Cs₂PbCu₂Br₆ (C2/m) was studied in r²SCAN+rVV10 shifted to the HSE06 gap, where its refractive index at 589 nm (at 3° from c) equals 2.04, its refractive index at 589 nm (along b) equals 2.06 and its refractive index at 589 nm (nearly perpendicular to the bc plane) equals 2.14.